Formula	Case	Method	Remark	Result
SiCl₂(CH₃)₂/W(110) adsorption system	-	optB88-vdW//rev-vdW-DF2	the same calculation in rev-vdW-DF2 missed its lab check	adsorbate binding energy (negative = attractive) -0.74 eV; E_f (vs. CH₄(g), SiH₄(g), HCl(g), H₂(g)) -2.24 eV
HF on amorphous HfO₂ with 6.7 OH/nm²	adsorbed as the whole molecule, 0.84 per square nanometre	ωB97M-V//r²SCAN+rVV10	not checked against measurements; partly dissociated, with a bond stretched by over 18%; one small patch, and a learned potential made the glass; at best metastable, as a reacted form is lower in r2SCAN+rVV10	electronic adsorption energy ΔE_ads, exothermic negative -0.81 eV
octafluorocyclobutane adsorbed on α-cristobalite SiO2(101) with 4.9 Si-CH3 per nm²	coverage 0.61 per nm², intact	ωB97M-V//r²SCAN+rVV10	not checked against measurements	electronic adsorption energy ΔE_ads, exothermic negative -0.33 eV
ZnMe2 adsorbed on hydroxylated bixbyite In2O3(111), with 3.4 bridging OH per nm²	coverage 0.56 per nm², intact	HSE06-D3//r²SCAN+rVV10	not checked against measurements; at best metastable, as a reacted form is lower in r2SCAN+rVV10	electronic adsorption energy ΔE_ads, exothermic negative -1.06 eV
Ru(PhEt)(chd) adsorbed on Ru(0001)	PhEt: ethylbenzene, chd: 1,3-cyclohexadiene	optB88-vdW//rev-vdW-DF2	the same calculation in rev-vdW-DF2 missed its lab check	adsorbate binding energy (negative = attractive) -1.85 eV; formation energy, ΔE_form, using solid Ru, CH₄ gas and H₂ gas as references 12.96 eV
Sn(NMe2)4 adsorbed on Si(111), with one CH3 on each top Si atom	coverage 0.87 per nm², intact	rev-vdW-DF2//r²SCAN+rVV10	not checked against measurements	electronic adsorption energy ΔE_ads, exothermic negative -0.49 eV
WOCl₄/α-Al₂O₃(0001) (clean surface)	adsorbed as the whole molecule, 0.73 per square nanometre	HSE06-D3//r²SCAN+rVV10	not checked against measurements; partly dissociated, with a bond stretched by over 18%; at best metastable, as a reacted form is lower in r2SCAN+rVV10; a bond of the surface opens	electronic adsorption energy ΔE_ads, exothermic negative -3.00 eV
CO₂/H/Si₀.₅Ge₀.₅(100)-(2×1) with 1 ML H, i.e. one H per surface dimer atom	adsorbed as the whole molecule, 0.82 per square nanometre	HSE06-D3//r²SCAN+rVV10	not checked against measurements; one random arrangement of the alloy	electronic adsorption energy ΔE_ads, exothermic negative -0.20 eV
TiF₄(ads) on bare monoclinic-phase ZrO₂(1̄11)	adsorbed as the whole molecule, 0.75 per square nanometre	r²SCAN+rVV10	not checked against measurements	electronic adsorption energy ΔE_ads, exothermic negative -2.97 eV
C₂H₆-adsorbed hydroxylated anatase TiO₂ (001) surface, 4.7 terminal OH groups/nm²	adsorbed as the whole molecule, 0.78 per square nanometre	HSE06-D3//r²SCAN+rVV10	not checked against measurements; the real surface's reconstruction is left out	electronic adsorption energy ΔE_ads, exothermic negative -0.31 eV
octafluorocyclobutane adsorbed on AlN(0001), with NH2 on three in four of the top Al atoms and NH3 on the rest	coverage 1.00 per nm², intact	ωB97M-V//r²SCAN+rVV10	not checked against measurements; the slab has an unscreened polarization field	electronic adsorption energy ΔE_ads, exothermic negative -0.42 eV
Hf(NEtMe)4 adsorbed on fluorinated wurtzite ZnO(10-10), with 11.9 F per nm²	adsorbed as the whole molecule, 0.50 per square nanometre	rev-vdW-DF2//r²SCAN+rVV10	not checked against measurements; the surface is metastable, as it has a lower form; a bond of the surface opens	electronic adsorption energy ΔE_ads, exothermic negative -2.45 eV